At the PBE0-D3(BJ)/SMD//B3LYP-D4 level, Si–N bond scission by NH₄⁺/HF₂⁻ in water for the SiH(OH)₂-NHSiH₃ cluster model of silicon nitride (explicit solvation by 3 extra waters, 1 molar etchant in preassociated form, associative channel) (remark: this method missed its lab check) shows a free energy of the product complex with respect to the isolated reactants at 25 °C of -26.2 kJ/mol. At the ωB97M-V/SMD//B3LYP-D4 level, water attack on cluster-modeled SiO₂ (Si(OH)₂F-OSiH₃) with Si-O bond rupture in aqueous solution (microsolvated by 2 additional waters, in pure water, associative channel) (remark: this method missed its lab check) shows a free energy of the product complex with respect to the isolated reactants at 25 °C of 24.1 kJ/mol. According to LC-ωPBE-D3(BJ)/SMD//B3LYP-D4, Si-Si oxidation in Si(SiH₃)₃-SiH₃ (Si cluster model) by aqueous H₂O₂ + HF (3 extra waters included explicitly, relative to the preassociated etchant at 1 M, multistep oxidation path) (remark: this method missed its lab check) has a free energy of the product complex with respect to the isolated reactants at 25 °C of -437.5 kJ/mol. At the LC-ωPBE-D3(BJ)/SMD//B3LYP-D4 level, the aqueous cleavage of the In-O bond of In(OH)2(H2O)-OSi(OH)3 (a cluster model of a silicate of In) by HF with H3O⁺ (3 further explicit waters, etchant at 1 mol/L, its parts already together, a path on which the metal first binds the new group) (remark: this method missed its lab check; includes the metal's uptake of water; the metal may hold too few waters; forms with a further bridge, which can be much lower, were left out) shows a free energy of the product complex with respect to the isolated reactants at 25 °C of -88.1 kJ/mol. At the r²SCAN-D4/SMD//B3LYP-D4 level, the Si–N bond-breaking reaction between H₂PO₄⁻ and a cluster mimicking silicon nitride (Si(NH₂)(OH)₂-NH₂) under aqueous conditions (associative pathway, 3 additional explicit waters, etchant concentration 1 mol/L) (remark: this method missed its lab check) shows a free energy of the product complex with respect to the isolated reactants at 25 °C of -83.6 kJ/mol. At the ωB97M-V/C-PCM//B3LYP-D4 level, the aqueous cleavage of the In-O bond of In(OH)2(H2O)-OGa(OH)2(H2O) (a cluster model of an oxide of In, Ga, Zn or Sn, such as IGZO or ITO) by oxalic acid (3 additional explicit waters, etchant concentration 1 mol/L, via initial coordination of the entering group to the metal) (remark: this method missed its lab check; includes the metal's uptake of water; the metal may hold too few waters; forms with a further bridge, which can be much lower, were left out) shows a free energy of the product complex with respect to the isolated reactants at 25 °C of -69.1 kJ/mol. At the r²SCAN-D4/SMD//B3LYP-D4 level, the aqueous cleavage of the Si-N bond of SiCl(OH)2-NHSiH3 (a cluster model of nitride with leftover Cl) by water (helped by NH3) (3 further explicit waters, etchant at 1 mol/L, associative path) (remark: this method missed its lab check) shows a free energy of the product complex with respect to the isolated reactants at 25 °C of -37.7 kJ/mol. According to ωB97M-V/SMD//B3LYP-D4, the breaking of the Si-N bond by F⁻(aq) in silicon nitride modeled as the cluster Si(NH₂)₃-NH₂ (associative pathway, 6 additional explicit waters, etchant concentration 1 mol/L) (remark: this method missed its lab check) has a free energy of the product complex with respect to the isolated reactants at 25 °C of -35.8 kJ/mol. According to ωB97M-V/C-PCM//B3LYP-D4, NH₃ attack on an Al(OH)₂(H₂O)-OAl(OH)₂(H₂O) cluster representing Al₂O₃ with Al–O bond rupture in aqueous medium (3 additional explicit waters, etchant concentration 1 mol/L, via initial coordination of the entering group to the metal) (remark: this method missed its lab check; includes the metal's uptake of water; the metal may hold too few waters; forms with a further bridge, which can be much lower, were left out) has a free energy of the product complex with respect to the isolated reactants at 25 °C of -14.2 kJ/mol. According to DLPNO-CCSD(T)/CBS//B3LYP-D4 plus ωB97M-V/SMD solvation, aqueous-phase Si-H bond rupture in the silicon model SiH₂(SiH₃)-H by H₃O⁺-driven acid hydrolysis (adduct-free direct pathway, 1 M etchant, 3 added explicit waters) (remark: this method missed its lab check; a structure keeps a stray imaginary mode; probably too high, as the hydronium must stay beside the bond) has a free energy of the product complex with respect to the isolated reactants at 25 °C of 0.6 kJ/mol. According to ωB97M-V/SMD//B3LYP-D4, aqueous-phase oxidation of the Si-Si bond of SiF₃-SiF₃ (Si cluster model) by HO₂⁻ (3 additional explicit water molecules, 1 M etchant, stepwise oxidation) (remark: this method missed its lab check) has a free energy of the product complex with respect to the isolated reactants at 25 °C of -677.5 kJ/mol. At the r²SCAN-D4/SMD//B3LYP-D4 level, the aqueous cleavage of the Sc-N bond of Sc(OH)F(H2O)-NHSc(OH)2(H2O) (a cluster model of ScN) by HF2⁻ (3 further explicit waters, etchant at 1 mol/L, a path on which the metal first binds the new group) (remark: this method missed its lab check; includes the metal's uptake of water; the metal may hold too few waters; forms with a further bridge, which can be much lower, were left out) shows a free energy of the product complex with respect to the isolated reactants at 25 °C of -211.3 kJ/mol. At the PBE0-D3(BJ)/SMD//B3LYP-D4 level, the cleavage of the Y–O bond of the yttrium silicate cluster model Y(OH)₂(H₂O)-OSi(OH)₃ by HF₂⁻ in water (3 additional explicit waters, etchant concentration 1 mol/L, via initial coordination of the entering group to the metal) (remark: this method missed its lab check; includes the metal's uptake of water; the metal may hold too few waters; forms with a further bridge, which can be much lower, were left out) shows a free energy of the product complex with respect to the isolated reactants at 25 °C of -81.9 kJ/mol. According to LC-ωPBE-D3(BJ)/SMD//B3LYP-D4, aqueous scission of the Si-Si bond in SiHF-Si by water, assisted by H₃PO₄, on the edge of a 10-atom silicon cage terminated with H, a cluster model of Si (100) (associative pathway, 3 additional explicit waters, etchant concentration 1 mol/L) (remark: this method missed its lab check) has a free energy of the product complex with respect to the isolated reactants at 25 °C of -42.7 kJ/mol. At the PBE0-D3(BJ)/SMD//B3LYP-D4 level, the aqueous cleavage of the Si-Si bond of Si(OH)3-SiH2SiH3 (a cluster model of silicon) by OH⁻ (3 further explicit waters, etchant at 1 mol/L, associative path) (remark: this method missed its lab check) shows a free energy of the product complex with respect to the isolated reactants at 25 °C of -96.6 kJ/mol. According to LC-ωPBE-D3(BJ)/SMD//B3LYP-D4, HF attack on a Sn(OH)₃-OSn(OH)₃ cluster representing SnO₂ with Sn–O bond rupture in aqueous medium (4 additional explicit waters, etchant concentration 1 mol/L, via initial coordination of the entering group to the metal) (remark: this method missed its lab check; includes the metal's uptake of water; the metal may hold too few waters; forms with a further bridge, which can be much lower, were left out) has a free energy of the product complex with respect to the isolated reactants at 25 °C of -108.8 kJ/mol. At the ωB97M-V/C-PCM//B3LYP-D4 level, the aqueous reaction in which water splits the Si-O bond of the Sn-silicate cluster SiF₃-OSn(OH)₃ (microsolvated by 3 additional waters, in pure water, associative channel) (remark: this method missed its lab check; includes the metal's uptake of water; the metal may hold too few waters; forms with a further bridge, which can be much lower, were left out) shows a free energy of the product complex with respect to the isolated reactants at 25 °C of -25.3 kJ/mol. At the r²SCAN-D4/SMD//B3LYP-D4 level, H₃PO₄ attack on a TaO(OH)₂-OTaO(OH)₂ cluster representing Ta₂O₅ with Ta–O bond rupture in aqueous medium (no extra explicit waters, [etchant] = 1 mol/L, route where the incoming group first coordinates the metal) (remark: this method missed its lab check; includes the metal's uptake of water; the metal may hold too few waters; forms with a further bridge, which can be much lower, were left out) shows a free energy of the product complex with respect to the isolated reactants at 25 °C of -29.3 kJ/mol. At the PBE0-D3(BJ)/SMD//B3LYP-D4 level, the aqueous cleavage of the Si-Si bond of SiH2(NH2)-SiH3 (a cluster model of silicon-rich nitride) by HF (3 further explicit waters, etchant at 1 mol/L, associative path) (remark: this method missed its lab check) shows a free energy of the product complex with respect to the isolated reactants at 25 °C of -119.9 kJ/mol. At the ωB97M-V/SMD//B3LYP-D4 level, the aqueous cleavage of the Y-O bond of YF2(H2O)-OY(OH)2(H2O) (a cluster model of Y2O3) by H2O2 (keeping its O-O bond) (3 further explicit waters, etchant at 1 mol/L, a path on which the metal first binds the new group) (remark: this method missed its lab check; includes the metal's uptake of water; the metal may hold too few waters; forms with a further bridge, which can be much lower, were left out) shows a free energy of the product complex with respect to the isolated reactants at 25 °C of -77.9 kJ/mol. According to r²SCAN-D4/SMD//B3LYP-D4, HF₂⁻ attack on a Hf(OH)F₂-OHf(OH)₃ cluster representing HfO₂ with Hf–O bond rupture in aqueous medium (3 additional explicit waters, etchant concentration 1 mol/L, via initial coordination of the entering group to the metal) (remark: this method missed its lab check; includes the metal's uptake of water; the metal may hold too few waters; forms with a further bridge, which can be much lower, were left out) has a free energy of the product complex with respect to the isolated reactants at 25 °C of -178.5 kJ/mol. At the PBE0-D3(BJ)/SMD//B3LYP-D4 level, the aqueous cleavage of the Zr-O bond of Zr(OH)3-OZr(OH)3 (a cluster model of ZrO2) by HF (no further explicit waters, etchant at 1 mol/L, a path on which the metal first binds the new group) (remark: this method missed its lab check; includes the metal's uptake of water; the metal may hold too few waters; forms with a further bridge, which can be much lower, were left out) shows a free energy of the product complex with respect to the isolated reactants at 25 °C of -24.7 kJ/mol. At the ωB97M-V/SMD//B3LYP-D4 level, the aqueous cleavage of the Si-N bond of Si(OH)3-NHSi(OH)3 (a cluster model of silicon nitride) by HF2⁻ with NH4⁺ (3 further explicit waters, etchant at 1 mol/L, its parts already together, associative path) (remark: this method missed its lab check) shows a free energy of the product complex with respect to the isolated reactants at 25 °C of -35.6 kJ/mol. At the r²SCAN-D4/SMD//B3LYP-D4 level, F⁻ attack on a Hf(OH)₃-OHf(OH)₃ cluster representing HfO₂ with Hf–O bond rupture in aqueous medium (2 additional explicit waters, etchant concentration 1 mol/L, via initial coordination of the entering group to the metal) (remark: this method missed its lab check; includes the metal's uptake of water; the metal may hold too few waters; forms with a further bridge, which can be much lower, were left out) shows a free energy of the product complex with respect to the isolated reactants at 25 °C of -66.6 kJ/mol. According to r²SCAN-D4/SMD//B3LYP-D4, the aqueous cleavage of the Si-N bond of Si(NHSiH₃)₂(NH₂)-NHSiH₃ (a cluster model of silicon nitride) by the HO₂⁻ anion with its O-O bond intact (associative pathway, 3 additional explicit waters, etchant concentration 1 mol/L) (remark: this method missed its lab check) has a free energy of the product complex with respect to the isolated reactants at 25 °C of -34.9 kJ/mol. At the LC-ωPBE-D3(BJ)/SMD//B3LYP-D4 level, breaking of the Sn-O bond of Sn(OH)₃-OSi(OH)₃ by water in aqueous solution (a model cluster for tin silicate) (hydrolysis pathway, in pure water, 3 extra water molecules treated explicitly) (remark: this method missed its lab check; includes the metal's uptake of water; the metal may hold too few waters; forms with a further bridge, which can be much lower, were left out) shows a free energy of the product complex with respect to the isolated reactants at 25 °C of -24.4 kJ/mol. According to ωB97M-V/C-PCM//B3LYP-D4, HF₂⁻ attack on a Si(OH)₂F-GeH₃ cluster representing SiGe with Si–Ge bond rupture in aqueous medium (associative pathway, 3 additional explicit waters, etchant concentration 1 mol/L) (remark: this method missed its lab check) has a free energy of the product complex with respect to the isolated reactants at 25 °C of -105.8 kJ/mol. At the LC-ωPBE-D3(BJ)/SMD//B3LYP-D4 level, the aqueous cleavage of the Si-O bond of Si(C(CH3)3)(OH)2-OSiH3 (a cluster model of a low-k film or a silane's monolayer) by HF with H3O⁺ (3 further explicit waters, etchant at 1 mol/L, its parts already together, associative path) (remark: this method missed its lab check) shows a free energy of the product complex with respect to the isolated reactants at 25 °C of 16.8 kJ/mol. At the PBE0-D3(BJ)/SMD//B3LYP-D4 level, F⁻/NH₄⁺ attack on the Si–N bond of Si(OSiH₃)₃–NHSiH₃ (SiON cluster model) in water (explicit solvation by 3 extra waters, 1 molar etchant in preassociated form, associative channel) (remark: this method missed its lab check) shows a free energy of the product complex with respect to the isolated reactants at 25 °C of 6.2 kJ/mol. According to LC-ωPBE-D3(BJ)/SMD//B3LYP-D4, oxalic-acid-induced rupture of the In-O linkage in the In(OH)₂(H₂O)-OIn(OH)₂(H₂O) cluster (a model of In₂O₃) in aqueous solution (3 additional explicit waters, etchant concentration 1 mol/L, via initial coordination of the entering group to the metal) (remark: this method missed its lab check; includes the metal's uptake of water; the metal may hold too few waters; forms with a further bridge, which can be much lower, were left out) has a free energy of the product complex with respect to the isolated reactants at 25 °C of -111.8 kJ/mol. According to LC-ωPBE-D3(BJ)/SMD//B3LYP-D4, F⁻ attack on a SiH₂(GeH₃)-GeH₃ cluster representing SiGe with Si–Ge bond rupture in aqueous medium (associative path, 1 extra explicit water, 1 M etchant) (remark: this method missed its lab check; with so few waters the separated reactants lie too high, so the etchant seems too reactive) has a free energy of the product complex with respect to the isolated reactants at 25 °C of -38.2 kJ/mol. At the r²SCAN-D4/SMD//B3LYP-D4 level, aqueous acid attack by H₃O⁺ on cluster-modeled SiO₂ (SiF₃-OSi(OH)₃) with hydrolytic Si-O bond rupture (associative path, 1 extra explicit water, 1 M etchant) (remark: this method missed its lab check; with so few waters the separated reactants lie too high, so the etchant seems too reactive) shows a free energy of the product complex with respect to the isolated reactants at 25 °C of 53.9 kJ/mol.